Formula	Symmetry	Method	Formation energy [eV/atom]	experiment
TaBiBa2O6	#123	PBE	-2.35	-
ZnZr4GeC2	#187	PBE	-0.72	-
LiHAs2O6	#155	PBE+D3	-0.96	-
MgSnO2	P4mm	PBE+D3(BJ)	-1.78	-
rhombohedral antimony selenide	-	PBE+D3	-0.26	Sb2Se3 (Pnma): formation enthalpy = -30.5 kcal/mol, or -0.265 eV/atom (298 K, high-temperature calorimetry)
Bi4Sr3	#43	SevenNet-0 (machine-learned potential)	-0.73	-
Au6STeCl2	#5	PET-OMat-S (machine-learned potential)	0.03	-
indium monotelluride	#194	PET-MAD-S 1.6 (machine-learned potential)	-0.30	InTe (I4/mcm): formation enthalpy = -17.2 kcal/mol (298 K)